DFT results

r²SCAN ΔSCF on r²SCAN+rVV10 geometries gives a surface O atom (bonded to Si, and to Hf of the adsorbate; 0.3 Å below the adsorbate-free surface's top heavy atom) beside the adsorbed product of the step O-H* + Hf(MeCp)2Me(OMe) → O-Hf(MeCp)Me(OMe)* + MeCpH on α-cristobalite SiO₂(101) with 4.9 Q³ silanols/nm² (surface concentration Γ = 0.61 nm⁻²) (remark: its lab check passed, but had no case like this; the product may have lower forms) a core-level O 1s binding energy (from the vacuum level of the adsorbate-free surface, calibrated to one measured line) of 536.66 eV, a core-level O 1s binding-energy shift (relative to the substrate's own line) of -1.32 eV, an initial-state part of the O 1s shift (relative to the substrate's own line) of -0.66 eV and a final-state (screening) part of the O 1s shift (relative to the substrate's own line) of -0.66 eV.

r²SCAN ΔSCF on r²SCAN+rVV10 geometries predicts that a surface O atom (bonded to H and Hf, and to Hf of the adsorbate; donating an H bond to O; level with the adsorbate-free surface's top heavy atom) beside intact adsorbed HfCp(NMe2)3 on amorphous HfO₂ surface with OH at an areal density of 6.7 nm⁻² (surface concentration Γ = 0.84 nm⁻²) (remark: its lab check passed, but had no case like this; one small patch, and a learned potential made the glass; at best metastable, as a reacted form is lower; a bond of the surface opens) has a core-level O 1s binding energy (from the vacuum level of the adsorbate-free surface, calibrated to one measured line) of 535.50 eV, a core-level O 1s binding-energy shift (relative to the substrate's own line) of 1.15 eV, an initial-state part of the O 1s shift (relative to the substrate's own line) of 0.45 eV and a final-state (screening) part of the O 1s shift (relative to the substrate's own line) of 0.70 eV.

PBEsol ΔSCF on r²SCAN+rVV10 geometries predicts that a surface O atom (bonded to H and 2 Al; donating an H bond to O; 2.5 Å below the adsorbate-free surface's top heavy atom) beside intact adsorbed WOCl4 on amorphous Al₂O₃ surface with OH at an areal density of 7.2 nm⁻² (surface concentration Γ = 0.90 nm⁻²) (remark: its lab check passed, but had no case like this; one small patch, and a learned potential made the glass; the surface is metastable, as it has a lower form; a bond of the surface opens) has a core-level O 1s binding energy (from the vacuum level of the adsorbate-free surface, calibrated to one measured line) of 537.68 eV and a core-level O 1s binding-energy shift (relative to the substrate's own line) of 1.64 eV.

PBEsol ΔSCF on r²SCAN+rVV10 geometries predicts that a surface O atom (bonded to Ga, In and Zn; 2.5 Å below the adsorbate-free surface's top heavy atom) beside reacted ZnMe2 (split into CH3Zn (on O) and CH3 (on In)) on clean a-InGaZnO₄ slab (surface concentration Γ = 0.86 nm⁻²) (remark: its lab check passed, but had no case like this; one small patch, and a learned potential made the glass; other products may be lower) has a core-level O 1s binding energy (from the vacuum level of the adsorbate-free surface, calibrated to one measured line) of 536.09 eV and a core-level O 1s binding-energy shift (relative to the substrate's own line) of 0.01 eV.